Simulation summary

We ran PBE+D3(BJ) on a sheet of NbWS4 [Cm] (1 layer) and found that its formation energy is -0.94 eV/atom. We ran GGA-PBEsol on Ge5Si7 [R3] and found that its formation energy is 0.03 eV/atom. We ran AM05 on CSi3Sn2 [Imm2] and found that its formation energy is 0.46 eV/atom. We ran DFT-LDA on NiW [P4/mmm] (remark: doubtful: it includes the strain energy of another functional's geometry) and found that its formation energy is 0.05 eV/atom. When Hf3N4O6Zr3 [Cm] is calculated with GGA-PBE, the formation energy is -2.72 eV/atom. We ran r²SCAN on AsGa3In2Sb4 [Cm] and found that its formation energy is -0.26 eV/atom. When AgCsI6RbSb [P4mm] is calculated with GGA-PBEsol, the formation energy is -0.95 eV/atom. When Li3NbTe3S [R3m] is calculated with GGA-PBE, the formation energy is -0.86 eV/atom.